With DFT (LDA), we obtain for WSnTeSe₃ (C2/m, monoclinic) a density of states within about 0.4 eV of the Fermi level of 0.470 states/eV per atom. With DFT-PBE, we obtain for Ta substituting for Zr in Zr2Si (I4/mcm) (6.25% Ta) a density of states within about 0.4 eV of the Fermi level of 0.523 states/eV per atom. With PBE+D3(BJ), we obtain for the point defect Fᵢ× in In₂SbBi (P4mm, tetragonal) (calculated in a cell of 32 atoms) a density of states within about 0.4 eV of the Fermi level of 0.306 states/eV per atom. With PBE+D3(BJ), we obtain for a sheet of CuGaO2 a density of states within about 0.4 eV of the Fermi level of 0.299 states/eV per atom. Calculations on the point defect V_As× (next to 3 As, 2 Ta and 3 W) in TaWAs₄ (Cm, monoclinic) (calculated in a cell of 36 atoms) with DFT (LDA) yield a density of states within about 0.4 eV of the Fermi level of 0.365 states/eV per atom. With PBE+D3(BJ), we obtain for a neutral Si-on-C antisite (next to 3 Ge and 1 Si) in Si2CGe (R3m) (32-atom cell) a density of states within about 0.4 eV of the Fermi level of 0.150 states/eV per atom. Calculations on the point defect V_Ag× in AgPb (Pm3̄m, cubic) (calculated in a cell of 32 atoms) with DFT-PBE yield a density of states within about 0.4 eV of the Fermi level of 0.400 states/eV per atom. Calculations on TaWS2Se2 (P-6m2) with PBE+D3(BJ) yield a density of states within about 0.4 eV of the Fermi level of 0.364 states/eV per atom.